Simulation summary

[r2SCAN+rVV10 with HSE06 band edges] alpha-germanium telluride, Al_Ge defect (remark: this method missed its lab check): q_max (stable charge states) = 1 e, lowest value of q among the stable charge states = -1 e
[r2SCAN+rVV10 with HSE06 band edges] cristobalite-like germanium diselenide (I4̄2d), vanadium incorporated on the Ge sublattice (remark: a further charge may be stable; this method missed its lab check): q_max (stable charge states) = 1 e
[DD-RSH-CAM] tetragonal germanium dioxide, Ce replacing Ge (remark: not checked against measurements): q_max (stable charge states) = 1 e, lowest value of q among the stable charge states = 0.00 e
[DFT-HSE06] rutile titanium dioxide (P4₂/mnm), Fᵢ defect (remark: a lower state may be missing; the guest may have taken a host atom's site; this method missed its lab check): q_max (stable charge states) = 1 e